First-principles data

r2SCAN+rVV10 run on Cs2SbP (#19) finished: principal component of the electric field gradient at the antimony nucleus = -44.22 10²¹ V/m², ηQ(Sb) = 0.47, highest ¹²¹Sb NQR frequency = 167.5 MHz
r2SCAN+rVV10 run on ullmannite (nickel antimonide sulfide) finished: principal component of the electric field gradient at the antimony nucleus = 31.55 10²¹ V/m², ηQ(Sb) = 0.00, highest ¹²¹Sb NQR frequency = 124.3 MHz